Computed values

We ran r2SCAN on FeTl2F8 (space group P21/c) and found that its largest spin moment on one atom is 4.230 μB.

We ran PBE+U on Ba$_{2}$NiAl$_{3}$O$_{8}$ (space group P2$_{1}$) and found that its largest spin moment on one atom is 2.110 μB.

When CdFeC$_{2}$O$_{6}$ (space group R-3) is calculated with mBJ, the largest spin moment on one atom is 3.748 μB.

When MnBi$_{2}$Se$_{2}$Te$_{2}$ (space group R3m) (+1% biaxial strain parallel to (0001)) is calculated with PBE, the largest spin moment on one atom is 4.370 μB.